First-principles data

PBEsol+U gives the (100) surface plane of Ga₃CuGd (I4mm) (8.2 Å slab) a work function φ of 4.18 eV.
vdW-DF3-opt1 gives the (100) surface plane of GaNi₄Ta (C2/m) (4.2 Å slab) a work function φ of 4.79 eV.
vdW-DF-cx gives the (11-20) surface of Pt2AuCu (P63/mmc) (6.9 Å film) a work function φ of 4.81 eV.
DFT (PBEsol) gives the (10-11) surface plane of Ni₂Se₃ (R-3c) (5.0 Å slab) a work function φ of 5.18 eV.
DFT (PBEsol) predicts that the (001) surface plane of NiNbB₂ (Pnma) (4.1 Å slab) has a work function φ of 4.88 eV.
vdW-DF3-opt2 gives the (10-10) surface of La3IrNi2Zn3 (P-62m) (18.5 Å film) a work function φ of 2.98 eV.
r2SCAN meta-GGA predicts that the (010) surface of ScTiGe4 (Amm2) (7.5 Å film) has a work function φ of 4.32 eV.
HISS gives the (001) surface plane of IrSbAs (P2₁/c) (14.7 Å slab) a work function φ of 4.78 eV.
BLYP gives the (100) surface plane of MoHfN₂ (Pnma) (10.9 Å slab) a work function φ of 3.73 eV.
DFT-LDA predicts that the (010) surface of NbRu2NiAl2 (Amm2) (6.3 Å film) has a work function φ of 4.82 eV.
DFT (PBEsol) predicts that the (10-10) surface plane of Ru₃Zr₂Hf (P-3m1) (11.8 Å slab) has a work function φ of 3.54 eV.
HSE06 hybrid DFT predicts that a (101) thin film of In₂Pd₄La (around 9 Å in thickness, indices relative to the ordered structure's axes) has a work function φ of 4.34 eV.
rMS-RPBEl predicts that the (11-20) surface plane of Pd₂BaGe (R-3m) (4.4 Å slab) has a work function φ of 3.13 eV.
r2SCAN meta-GGA predicts that a (100) thin film of PdPtBa₂ (slab thickness of about 11 Å, indexed in the ordered cell, Pd atoms nearest the surface replaced with Rh) has a work function φ of 2.44 eV.
r2SCAN meta-GGA gives the (110) surface plane of AlRu₂Mo (P4/mmm) (8.4 Å slab) a work function φ of 4.80 eV.
DFT (PBEsol) predicts that the (100) surface plane of Ga₃NAsSb (Imm2) (5.6 Å slab) has a work function φ of 4.67 eV.
DFT (PBEsol) gives the (11-20) surface plane of Ti₃HfC₂N₂ (R3m) (4.6 Å slab) a work function φ of 3.67 eV.
DFT (PBEsol) gives the (100) surface of YTi2Co2 (I4/mmm) (12.3 Å film) a work function φ of 3.81 eV.
r2SCAN meta-GGA gives the (101) surface of Zr4NiBi2 (I4/mcm) (11.5 Å film) a work function φ of 3.46 eV.
MS-B86bl predicts that the (010) surface of Zr8CN2 (C2/m) (7.7 Å film) has a work function φ of 2.89 eV.
r2SCAN meta-GGA gives the (001) surface plane of GaY₂Te (Cmcm) (8.2 Å slab) a work function φ of 3.25 eV.
DFT (PBEsol) gives the (11-20) surface plane of CuNi₂Ru (R3m) (3.8 Å slab) a work function φ of 4.55 eV.
DFT (PBEsol) predicts that the (11-20) surface plane of Al₂GaB₂As₅ (R3m) (5.6 Å slab) has a work function φ of 5.08 eV.
DFT (PBEsol) gives the (001) surface plane of RhLaBN (P4/nmm) (14.9 Å slab) a work function φ of 2.02 eV.